Calculated properties

Q: What does DFT (r2SCAN) give for Co in bcc Nb (lattice diffusion) (remark: this method missed its lab check)?
A: The migration barrier of the Co interstitial or interstitialcy is 0.05 eV.